{"compound": "NiZr", "space_group": "No. 187", "system": "under 7.5 GPa", "method": "DFT (PBEsol)", "density of states within about 0.2 eV of the Fermi energy [states/eV per atom]": 0.586, "enthalpy with the P4/nmm phase taken as zero [meV atom⁻¹]": 203.3}
{"compound": "NiVSi", "space_group": "No. 216", "system": "+1.5% (111) biaxial strain", "method": "DFT (PBE)", "density of states within about 0.2 eV of the Fermi energy [states/eV per atom]": 1.309, "⟨vF⟩ [10⁵ m/s]": 1.399, "spin polarisation in the vicinity of the Fermi level [%]": 81.59, "maximum site-projected spin moment [μ_B]": 0.791}
{"compound": "VInP₂Br₂", "space_group": "No. 187", "system": "biaxially strained by +1% in the (0001) plane, cell otherwise fixed", "method": "DFT-LDA", "density of states within about 0.2 eV of the Fermi energy [states/eV per atom]": 0.591, "strain energy [meV atom⁻¹]": 1.875, "mean in-plane normal stress in the tension-positive convention [GPa]": 1.339}
{"compound": "tungsten ditelluride", "system": "nanosheet, with the lattice vectors of SnTe₂", "method": "DFT (PBE)", "remark": "doubtful: the average over energy may be far from the value at the Fermi level itself, and can even change the other way", "density of states within about 0.2 eV of the Fermi energy [states/eV per atom]": 0.998}
{"compound": "Sn₂Ni₂Cu₃Ag", "space_group": "No. 6", "method": "r2SCAN meta-GGA", "density of states within about 0.2 eV of the Fermi energy [states/eV per atom]": 0.410}
{"compound": "Ni2CuZn3", "space_group": "P4/mmm", "system": "+2% biaxial strain in the (110) plane", "method": "RPBE", "density of states within about 0.2 eV of the Fermi energy [states/eV per atom]": 0.424, "strain energy [meV atom⁻¹]": 7.126, "mean in-plane normal stress in the tension-positive convention [GPa]": 4.200}
{"compound": "SnAu₂Ag", "space_group": "No. 25", "method": "DFT-LDA", "density of states within about 0.2 eV of the Fermi energy [states/eV per atom]": 0.283}
{"compound": "MnTiCa₂O₆", "space_group": "No. 123", "method": "RPBE", "remark": "not the ground state; doubtful", "density of states within about 0.2 eV of the Fermi energy [states/eV per atom]": 0.099, "spin polarisation in the vicinity of the Fermi level [%]": 39.56}
{"compound": "CuTi", "space_group": "No. 38", "system": "uniaxial strain ∥ [100]: -1%", "method": "DFT (PBEsol)", "density of states within about 0.2 eV of the Fermi energy [states/eV per atom]": 1.036}
{"compound": "ordered In₀.₂Al₀.₈", "space_group": "No. 139", "method": "DFT-LDA", "density of states within about 0.2 eV of the Fermi energy [states/eV per atom]": 0.437}
{"compound": "MgCu6Zn", "space_group": "P4/mmm", "system": "+0.8% biaxial strain in the (110) plane", "method": "r2SCAN meta-GGA", "density of states within about 0.2 eV of the Fermi energy [states/eV per atom]": 0.285, "strain energy [meV atom⁻¹]": 0.925, "mean in-plane normal stress in the tension-positive convention [GPa]": 1.749}
{"compound": "ordered Zr₀.₅Ti₀.₅Si", "space_group": "No. 11", "method": "BLYP", "density of states within about 0.2 eV of the Fermi energy [states/eV per atom]": 0.301}